{"formula": "Mg₂GeI₆", "sg": "No. 162", "case": "at 300 K", "xc": "r2SCAN+rVV10", "median mean free path of heat-carrying phonons [nm]": 22, "median heat-carrier speed [km s⁻¹]": 1.6, "median phonon scattering time for heat-carrying modes [ps]": 11}
{"formula": "marcasite-type ruthenium diphosphide", "case": "at 300 K", "xc": "r2SCAN", "median mean free path of heat-carrying phonons [nm]": 82, "median heat-carrier speed [km s⁻¹]": 4.2, "median phonon scattering time for heat-carrying modes [ps]": 17}
{"formula": "double perovskite Sr₂TmSbO₆", "case": "at 600 K", "xc": "r2SCAN", "median mean free path of heat-carrying phonons [nm]": 14, "median heat-carrier speed [km s⁻¹]": 2.9, "median phonon scattering time for heat-carrying modes [ps]": 4.5}
{"formula": "pseudocubic cadmium indium selenide", "case": "at 600 K", "xc": "r2SCAN+rVV10", "median mean free path of heat-carrying phonons [nm]": 21, "median heat-carrier speed [km s⁻¹]": 1.6, "median phonon scattering time for heat-carrying modes [ps]": 12}